Simulation summary

Task: estimate the r²SCAN result for orthorhombic Sc₂AlSi (Amm2, #38).
Answer: modulus of rigidity 59 GPa and Young's modulus (Y) 145 GPa

Q: What does r2SCAN+rVV10 give for the (001) surface of YSiTe3 (P21/m)?
A: The electron work function is 5.2 eV.

Task: estimate the r²SCAN result for Ruddlesden–Popper K₂La₂Ti₃O₁₀.
Answer: modulus of rigidity 60 GPa and Young's modulus (Y) 154 GPa

Task: estimate the r²SCAN result for the (101) surface of Ba3FeNb2O9 (P-3m1).
Answer: surface energy σ 0.9 J m-2

Task: estimate the r2SCAN+rVV10 result for Sn15IrTe16 (Im-3m).
Answer: volume 31 Å³/atom

Q: What does r²SCAN give for rhombohedral ScZr₂N₂ (R3̄m, #166)?
A: The maximum local magnetic moment is 0.06 Bohr magnetons, the saturation magnetisation μ_0M_s is 0.07 T and the Fermi-level spin polarization magnitude is 35 %.

Task: estimate the r²SCAN result for chalcopyrite copper gallium ditelluride.
Answer: ion-clamped dielectric constant (r²SCAN) 11.69
In the lab, it shows an electronic permittivity of 8 (chalcopyrite, from refractive index squared).

Q: What does the study of adsorption in HSE06+D4 (starting from r2SCAN's structures) give for the (10-14) surface of Mo15Se19 (R-3c)?
A: The HSE06+D4 adsorption energy of hydrogen is 0.15 eV.

Task: estimate the HSE06+D3 result for InAl2P3 (Cc).
Answer: volume 21 Å³/atom

Task: estimate the r2SCAN+rVV10 result for a neutral cadmium vacancy in cubic ordered Mg₀.₂₅Cd₀.₇₅S (P4̄3m, #215) (Cd-rich).
Answer: E_f 4.6 eV

Q: What does a search for surface states (r2SCAN) give for tetragonal ZnGa₂GeN₄ (I4̄2m, #121) (remark: may differ on a face or cut of like energy)?
A: The calculated extension of empty surface states into the gap from the conduction band edge is 0.06 eV, the calculated extent of occupied surface states into the band gap is 0.20 eV and the calculated energy range of the band gap covered by surface states is 0.26 eV.

Task: estimate the r2SCAN+U ΔSCF, scaled to measurement result for β-calcium orthosilicate.
Answer: estimated lowest Eu²⁺ 4f→5d absorption energy 2.58 eV

Q: What does r2SCAN+rVV10 give for Td-niobium iridium tetratelluride?
A: The bulk elastic modulus is 40 GPa.

Q: What does G0W0 with spin-orbit coupling give for orthorhombic calcium bismuth tantalate?
A: The calculated bandgap energy is 4.6 eV.

Task: estimate the r²SCAN result for monoclinic CaLaCoNbO₆ (Pc, #7).
Answer: calculated direct band gap 1.49 eV and calculated energy gap including spin-orbit interaction 1.45 eV

Q: What does r²SCAN give for Ba3Sc4O9 (R-3m)?
A: The ion-clamped dielectric constant (r²SCAN) is 4.33.